Calculated properties

- C10H18Br2N4S2Sn (space group P-1): r2SCAN+D3(BJ) (remark: doubtful: the cell's symmetry or starting geometry may have kept it from a lower structure) conduction-band effective mass 3.32 m_e
- AgLa3O6 (space group P2/m): r2SCAN (remark: doubtful) conduction-band effective mass 1.60 m_e
- Mg8SSe7 (space group P3m1): mBEEF conduction-band effective mass 0.25 m_e
- HfYNO2 (space group I212121), at p = 20 GPa: HSE06 conduction-band effective mass 0.52 m_e
- indium orthovanadate-V: PBEsol (remark: doubtful) conduction-band effective mass 2.44 m_e
- SrGe2I6 (space group C2/m), under biaxial strain of +1% in the (001) plane: mBEEF conduction-band effective mass 0.55 m_e
- brannerite-type zinc metavanadate: PBEsol (remark: doubtful) conduction-band effective mass 1.64 m_e
- AgC2N3 (space group Cmcm), -1% uniaxial strain along [001]: HSE06 conduction-band effective mass 0.44 m_e